orthorhombic ScAl2N3 (Pmn21) was studied in r2SCAN, where its largest squared coupling factor of the longitudinal thickness mode equals 18.8 %, its maximum longitudinal piezoelectric strain coefficient equals 18.7 pC/N, its maximum longitudinal piezoelectric stress coefficient equals 2.77 C/m², its maximum effective transverse piezoelectric coefficient e31,f equals 2.47 C/m², its piezoelectric voltage coefficient g_33 along the direction of its maximum equals 91.1 mV m/N and its largest ratio of the squared effective piezoelectric coefficient e31,f to the absolute permittivity equals 34.1 GPa.
Within r2SCAN+U, with HSE06's ε∞, h-GdFeO3 is found to have a largest squared coupling factor of the longitudinal thickness mode of 0.0 %, a piezoelectric voltage coefficient g_33 along the direction of its maximum of 5.9 mV m/N, a largest ratio of the squared effective piezoelectric coefficient e31,f to the absolute permittivity of 0.1 GPa and a maximum thickness-shear electromechanical coupling coefficient k² of 0.1 %.
Within r2SCAN, Zn16Zr15TiN32 (P3m1) is found to have a largest squared coupling factor of the longitudinal thickness mode of 5.1 %, a maximum longitudinal piezoelectric strain coefficient of 15.3 pC/N, a maximum longitudinal piezoelectric stress coefficient of 2.85 C/m², a maximum effective transverse piezoelectric coefficient e31,f of 3.49 C/m², a piezoelectric voltage coefficient g_33 along the direction of its maximum of 33.1 mV m/N and a largest ratio of the squared effective piezoelectric coefficient e31,f to the absolute permittivity of 25.4 GPa.
monoclinic Ba9La2Ti12O36 (Cm) was studied in r2SCAN, where its largest squared coupling factor of the longitudinal thickness mode equals 50.1 %, its maximum longitudinal piezoelectric stress coefficient equals 9.75 C/m², its maximum effective transverse piezoelectric coefficient e31,f equals 21.64 C/m², its piezoelectric voltage coefficient g_33 along the direction of its maximum equals 106.9 mV m/N, its largest ratio of the squared effective piezoelectric coefficient e31,f to the absolute permittivity equals 130.7 GPa and its hydrostatic piezoelectric strain constant equals 41.6 pC/N.
Within r2SCAN, AcAl2N3 (Cmc21) is found to have a largest squared coupling factor of the longitudinal thickness mode of 3.1 %, a maximum longitudinal piezoelectric strain coefficient of 7.0 pC/N, a maximum longitudinal piezoelectric stress coefficient of 1.17 C/m², a maximum effective transverse piezoelectric coefficient e31,f of 1.12 C/m², a piezoelectric voltage coefficient g_33 along the direction of its maximum of 37.0 mV m/N and a largest ratio of the squared effective piezoelectric coefficient e31,f to the absolute permittivity of 6.9 GPa.
Within r2SCAN, orthorhombic Na2W2O7 (Cmc21) is found to have a largest squared coupling factor of the longitudinal thickness mode of 9.2 %, a maximum longitudinal piezoelectric stress coefficient of 2.18 C/m², a maximum effective transverse piezoelectric coefficient e31,f of 2.37 C/m², a hydrostatic piezoelectric strain constant of 12.1 pC/N and a minimum principal piezoelectric strain coefficient for a field along the polar axis of -7.1 pC/N.
Within r2SCAN, monoclinic CsNa2Be6(BO3)5 (C2) is found to have a largest squared coupling factor of the longitudinal thickness mode of 0.1 %, a maximum longitudinal piezoelectric stress coefficient of 0.09 C/m², a hydrostatic piezoelectric strain constant of 0.3 pC/N and a minimum principal piezoelectric strain coefficient for a field along the polar axis of 0.0 pC/N.
K2LiTaSe2S2 (Fmm2) was studied in r2SCAN+rVV10, where its largest squared coupling factor of the longitudinal thickness mode equals 5.0 %, its maximum longitudinal piezoelectric strain coefficient equals 20.1 pC/N, its maximum longitudinal piezoelectric stress coefficient equals 0.36 C/m², its maximum effective transverse piezoelectric coefficient e31,f equals 0.42 C/m², its piezoelectric voltage coefficient g_33 along the direction of its maximum equals 249.5 mV m/N and its largest ratio of the squared effective piezoelectric coefficient e31,f to the absolute permittivity equals 2.4 GPa.
LiF (P63/mmc) was studied in a symmetry test for piezoelectricity, where its largest squared coupling factor of the longitudinal thickness mode equals 0.0 %, its maximum longitudinal piezoelectric strain coefficient equals 0.0 pC/N, its magnitude of the longitudinal piezoelectric coefficient d_33 along c equals 0.0 pC/N, its maximum longitudinal piezoelectric stress coefficient equals 0.00 C/m², its maximum effective transverse piezoelectric coefficient e31,f equals 0.00 C/m² and its piezoelectric voltage coefficient g_33 along the direction of its maximum equals 0.0 mV m/N.
Within r2SCAN, rhombohedral RbBaTiNbO6 (R3m) is found to have a largest squared coupling factor of the longitudinal thickness mode of 53.6 %, a maximum longitudinal piezoelectric stress coefficient of 5.76 C/m², a piezoelectric voltage coefficient g_33 along the direction of its maximum of 172.9 mV m/N, a hydrostatic piezoelectric strain constant of 23.8 pC/N, a minimum principal piezoelectric strain coefficient for a field along the polar axis of 5.8 pC/N and a maximum thickness-shear electromechanical coupling coefficient k² of 96.4 %.
Within a symmetry test for piezoelectricity, orthorhombic LiVO3 (Pbcn) is found to have a largest squared coupling factor of the longitudinal thickness mode of 0.0 %, a maximum longitudinal piezoelectric strain coefficient of 0.0 pC/N, a magnitude of the longitudinal piezoelectric coefficient d_33 along c of 0.0 pC/N, a maximum longitudinal piezoelectric stress coefficient of 0.00 C/m², a maximum effective transverse piezoelectric coefficient e31,f of 0.00 C/m² and a piezoelectric voltage coefficient g_33 along the direction of its maximum of 0.0 mV m/N.
Within r2SCAN, orthorhombic Mg2AlTaN4 (Pmn21) is found to have a largest squared coupling factor of the longitudinal thickness mode of 13.5 %, a maximum longitudinal piezoelectric strain coefficient of 15.3 pC/N, a maximum longitudinal piezoelectric stress coefficient of 1.66 C/m², a maximum effective transverse piezoelectric coefficient e31,f of 1.48 C/m², a piezoelectric voltage coefficient g_33 along the direction of its maximum of 121.8 mV m/N and a largest ratio of the squared effective piezoelectric coefficient e31,f to the absolute permittivity of 20.1 GPa.